[r2SCAN+rVV10] LiScIn2I6 (space group R3): average Bader volume of Li = 4.2 Å3, average Bader volume of Sc = 11.4 Å3, average Bader volume of In = 33.5 Å3, average Bader volume of I = 47.6 Å3
[DFT (r2SCAN)] Nb2Ir2In (space group P4/mbm), 193Ir Mössbauer spectrum: Ir IS vs. Ir metal = 1.42 mm/s
[DFT (r2SCAN)] VGa (space group P4/mmm, No. 123): net magnetization = 0.00 μB per atom
[DFT (r2SCAN)] Sr2PdAuAs2 (space group P-6m2): reflection dip wavelength λ_dip = 670 nm, dip reflectance = 26 %
[DFT (r2SCAN)] Rh4Pd5Si4 (space group I4/m, No. 87): ε2 at 0.5 eV excluding the intraband (Drude) term = 92, ε2 at 0.75 eV excluding the intraband (Drude) term = 61, ε2 at 1 eV excluding the intraband (Drude) term = 38, ε2 at 1.25 eV excluding the intraband (Drude) term = 29, ε2 at 1.5 eV excluding the intraband (Drude) term = 24, ε2 at 2 eV excluding the intraband (Drude) term = 19
[hybrid DFT (HSE06)] SrCuOSe (space group P63mc, No. 186): calculated band gap Eg = 0.00 eV
[DFT (r2SCAN)] Y12SnSi4S28 (space group P1): average QTAIM charge of Y = 2.06 e, average QTAIM charge of Sn = 1.66 e, average QTAIM charge of Si = 2.71 e, average QTAIM charge of S = -1.33 e
[r2SCAN+U] Rb2ZnPu3O12 (space group P-1, No. 2): mean atomic volume = 17.1 Å^3/atom